compound, symmetry, case, functional, remark, fraction of the ballistic conductance carried by layer 12 from the top (Si) [%], fraction of the ballistic conductance carried by layer 13 from the top (Si) [%], fraction of the ballistic conductance carried by layer 14 from the top (Ti) [%], fraction of the ballistic conductance carried by layer 15 from the top (Si) [%], fraction of the ballistic conductance carried by layer 16 from the top (Si) [%], fraction of the ballistic conductance carried by layer 17 from the top (Ti) [%]
TiSi2, Fddd, "free-standing 1.24 nm thick (010) film, shortest axis a, longest axis c, slab of 18 atomic planes terminated by Si on both sides, cut 0.72 Å above the next Ti plane, top face carrying an ordered N layer at 4.9 atoms nm⁻², at 300 K with current in the [100] direction, resolved by projection onto atom-centred spheres", r2SCAN, partly reconstructed from the ideal cut, 1.6, 1.2, 13.3, 1.6, 1.9, 19.3